ωB97M-V//ωB97X-D3(BJ) predicts that the gas-phase dissociation dmp⁻ → (CH3)2NCH2CHCH2 + H⁻ (parent molecule: 3-dimethylaminopropyl radical) (remark: not checked against measurements) has a 0 K dissociation energy of 0.67 eV.

r²SCAN gives H interstitial in amorphous In-Ga-Zn-O (In:Ga:Zn = 2:1:3) (charge -1, as a hydroxyl whose O is bonded to Zn at 2.03 Å, Zn at 2.10 Å, Zn at 2.10 Å, with the next O 1.61 Å from H) (remark: a learned potential made the glass; this method's wavenumbers just missed their lab check) a calculated harmonic O-H stretch frequency of 2812 cm-1, an O–H bond length of 1.010 Å and a net atomic charge of H from Bader analysis of 0.63 e.

ωB97M-V//ωB97X-D3(BJ) gives the gas-phase ion-pair formation e⁻ + dmap → (CH3)2NCH2CHCH3⁺ (rearranged) + O⁻ + e⁻ (parent molecule: 1-dimethylamino-2-propoxyl radical) (remark: not checked against measurements) a thermochemical reaction threshold ΔE(0 K) of 7.38 eV.

transition-state theory on optB88-vdW//r2SCAN+rVV10 (no better than guessing on published processes) gives the initial uptake of W(CO)6 after the inhibitor butanethiol (100 Pa; a layer with a one-molecule gap in each cell wherever it stays) on TiN(100) (bare) versus OH-terminated a-SiO₂ at 4.1 per nm² (precursor at 10 Pa) (remark: r2SCAN+rVV10 missed its lab check on sticking probabilities; first steps on ideal surfaces, not a film's selectivity; one patch of a glass that a learned potential made; the slab has a lower form; this approach missed its lab check on selectivity; uptake on TiN(100) may be too high) a log10(rate on TiN(100) / rate on SiO₂) at 150 °C of -23.9 and a log10(rate on TiN(100) / rate on SiO₂) at 250 °C of -20.4.